Formula	Space group	System	Functional	Energy of the first inflection in the sulfur K-edge XANES in the full core-hole (FCH) approximation [eV]	S K-edge first-peak energy with a full core hole [eV]	σ_abs at the first S K-edge XAS peak (FCH) [Mb]	Energy of the strongest S K-edge peak (full core hole) [eV]
CsS6Sc4	No. 10	element: S, hole: whole	r2SCAN, with a whole hole	2471.2	2471.8	0.106	2477.6